When Sr3VPO8 (R3m) (at 10 GPa) is calculated with hybrid DFT (HSE06), the volume change is -8.772 %.

When Hg1 Se1 Te2 Zn2 (Imm2) (-0.5% uniaxial deformation along [010]) is calculated with DFT-PBEsol, the volume per atom is 28.0 Å³ per atom.

We ran PET-OMAD-S (machine-learned potential) on Al2 As1 Cu1 Se2 (I-4m2) and found that its bulk modulus B0 is 70 GPa.

We ran DFT (LDA) on Mo1 Nb1 Se3 Te1 (P3m1) and found that its near-Fermi-level density of states (DOS, window half-width ≈ 0.2 eV) is 0.626 states/eV per atom and its largest atomic spin magnetic moment is 0.000 Bohr magnetons.

We ran MACE-MPA-0 (machine-learned potential) on Sr2Au (Pnnm) and found that its volume per atom is 42.0 Å³ per atom.

We ran DFT-PBEsol on MnCoTe (F-43m) (-1.5% uniaxial strain along [111]) and found that its volume per atom is 15.9 Å³ per atom.

We ran PBEsol+DMFT on C16 NiZr2 (I4/mcm) and found that its highest long-lived on-site d-electron moment in the paramagnetic (PM) phase is 0.043 Bohr magnetons, its largest instantaneous d-shell moment m_inst is 1.038 Bohr magnetons and its ratio of the quasiparticle effective mass to the band mass is 1.048.

When Co1 Ge2 Hf1 (P4/nmm) is calculated with r²SCAN+rVV10, the near-Fermi-level density of states (DOS, window half-width ≈ 0.2 eV) is 0.428 states/eV per atom.

We ran DFT-PBEsol on Cd3 Hg1 Se4 (P3m1) and found that its volume per atom is 28.3 Å³ per atom.

When C2 Nb1 V1 W2 (Pm) is calculated with DFT-PBEsol, the near-Fermi-level density of states (DOS, window half-width ≈ 0.2 eV) is 0.431 states/eV per atom, the G_VRH is 162.9 GPa, the isotropic Young's modulus in the Voigt–Reuss–Hill (VRH) scheme is 409.6 GPa, the intraband plasma frequency ωp (isotropic average) is 5.248 eV, the product of resistivity and electron mean free path, averaged over directions is 10.21 10⁻¹⁶ Ω m² and the ν (Hill average) is 0.257.

When Ag2 Cu1 Sn1 (P4/mmm) (fixed Pd2CuSn cell) is calculated with DFT (r2SCAN), the ρ0λ within the basal plane is 9.131 10⁻¹⁶ Ω m² and the ρλ figure of merit for c-axis transport is 8.661 10⁻¹⁶ Ω m².

We ran DFT (r2SCAN) on Al6 Ir1 La1 (P4/mmm) and found that its near-Fermi-level density of states (DOS, window half-width ≈ 0.2 eV) is 0.336 states/eV per atom.

We ran hybrid DFT (HSE06) on B1 Cu1 S1 Se1 (Cc) and found that its formation energy per atom is -0.35 eV/atom.

When Cu3 Sc3 Se8 Si1 (P-4) is calculated with DFT-PBEsol (remark: without LO-TO splitting), the ω_max(Γ) is 402 cm⁻¹.

We ran DFT-PBEsol on Al1 Be2 Cu1 Te4 (I-42m) (under an applied pressure of 4.5 GPa) and found that its static relative permittivity is 9.9.

When Ga4 S1 Se3 (P63mc) is calculated with TASK, the directional harmonic mean hole mass ⟨1/mh*⟩⁻¹ is 0.457 m_0.

When As1 Au1 K1 Rb1 (Ama2) is calculated with SCAN+rVV10, the volume per atom is 30.5 Å³ per atom.

Experiment gives unstrained Mg2 O4 Si1 (forsterite, Pnma) a static permittivity of 6.2 (298 K). We ran DFT-PBEsol on Mg2 O4 Si1 (Fd-3m) (-3.6% (001) biaxial strain, out-of-plane dimension fixed) and found that its static relative permittivity is 7.1.

When Ba2 Ca2 Cl1 Sb1 Te2 (I4/mmm) is calculated with DFT-PBEsol (remark: doubtful), the me* is 0.36 m_0.

We ran PET-OMat-S (machine-learned potential) on C1 N1 Nb1 Ta1 (P31m) and found that its volume per atom is 12.0 Å³ per atom.

When Ga1 Mg1 Rh2 (Fm-3m) (fixed MgRh2Si cell) is calculated with DFT (LDA), the near-Fermi-level density of states (DOS, window half-width ≈ 0.2 eV) is 0.268 states/eV per atom and the avg. Fermi velocity vF is 8.238 10⁵ m/s.

We ran hybrid DFT (HSE06) on MgBeGe2P4 (I-4) (+2% biaxial strain in the (110) plane) and found that its volume per atom is 20.2 Å³ per atom.

We ran HISS on Ba3 Y1 (P-6m2) and found that its near-Fermi-level density of states (DOS, window half-width ≈ 0.2 eV) is 1.564 states/eV per atom.

We ran HISS on Ag3AsSe4 (P-43m) (remark: doubtful) and found that its theoretical direct band gap is 1.163 eV.